DFT results

MgZnHfTiN4 (P2/m), +2.4% biaxial strain in the (001) plane; r²SCAN (remark: without LO-TO splitting); highest Γ-point phonon frequency 677 cm⁻¹
MgZn2In2Se6 (P1), +2% biaxial strain in the (100) plane, other dimensions held; r²SCAN (remark: without LO-TO splitting); highest Γ-point phonon frequency 300 cm⁻¹
Cu2CdSiSeTe3 (Cm); GGA-PBEsol (remark: without LO-TO splitting); highest Γ-point phonon frequency 364 cm⁻¹
gamma-MoC (P-6m2), +2% biaxial strain in the (0001) plane; PET-OMAD-S (machine-learned potential) (remark: without LO-TO splitting); highest Γ-point phonon frequency 572 cm⁻¹